DFT results

At the r2SCAN meta-GGA level, BaIrRhP2 (space group I-4m2) shows a calculated band-gap energy of 0.00 eV.
At the r²SCAN+D3(BJ) level, YMgNS (space group R-3m) shows an effective mass of electrons of 0.56 m₀.
According to DFT (PBEsol), ZrTaCN (space group Pmm2, #25) has a lowest zone-center optical phonon frequency (negative if imaginary) of 151.1 cm^-1, an electron-phonon interaction constant lambda of 0.345 and an electron mean free path λ (300 K) of 9.800 nm.
At the PET-MAD-S 1.6+D3(BJ) (machine-learned potential) level, As4S5 (space group P2_1/m, #11) (at p = 2 GPa) (remark: without LO-TO splitting) shows an ω_max(Γ) of 372 cm^-1.
According to DFT (PBEsol), Ag3Al5 (space group Fmm2) has a volume of 16.2 Å3/atom.
According to MEAM (force field), CoMn3Ni4 (space group P4/mmm) (+1.6% uniaxial strain along [110]) (remark: not the ground state) has a lowest zone-center optical phonon frequency (negative if imaginary) of 65.95 cm^-1.
At the PBEsol+D4 level, AlAs ((111) in-plane biaxial strain of -1%) shows a strain energy Es of 2.315 meV/atom and an average in-plane stress (σxx + σyy)/2 (tensile > 0) of -1.672 GPa.
At the DFT (PBEsol) level, CuPt6Sb (space group Fm-3m, #225) shows a volume of 15.3 Å3/atom.
According to r2SCAN meta-GGA, ordered In0.2Al0.8Sb (space group I-4, #82) has a polycrystalline shear wave velocity of 2.586 km s⁻¹ and a Debye temperature from elastic constants of 273.8 K.
According to optPBE-vdW, Pt2NiIr2 (space group R-3m, #166) has a density of states N(E) averaged over approximately EF ± 0.2 eV of 1.503 states/eV per atom, a spin polarization P close to the Fermi level of -20.07 % and a largest atomic spin magnetic moment of 0.466 μ_B.
At the HSE06 hybrid DFT level, AgSrSb (space group P6_3/mmc, #194) shows a calculated band-gap energy of 0.44 eV.
At the rVV10 level, WF5 (space group C2/c, #15) ((001) in-plane biaxial strain of +1.2%) shows a density of states N(E) averaged over approximately EF ± 0.4 eV of 0.589 states/eV per atom, a strain energy Es of 0.398 meV/atom and an average in-plane stress (σxx + σyy)/2 (tensile > 0) of 0.384 GPa.
At the r2SCAN meta-GGA level, In5NP4 (space group R3m, #160) (+1.5% uniaxial deformation along [0001]) shows a lowest zone-center optical phonon frequency (negative if imaginary) of 38.63 cm^-1.
According to BEEF-vdW, CuAgHf (space group I4mm, #107) (remark: without LO-TO splitting) has an ω_max(Γ) of 168 cm^-1.
At the r²SCAN+SOC level, ordered LaYP0.5Sb0.5Bi (space group P2/m, #10) shows a density of states N(E) averaged over approximately EF ± 0.4 eV of 0.191 states/eV per atom.
According to r2SCAN meta-GGA, AlCoMn2 (space group F-43m, #216) (+1.5% shear, axes [110] and [001]) has a calculated band-gap energy of 0.00 eV.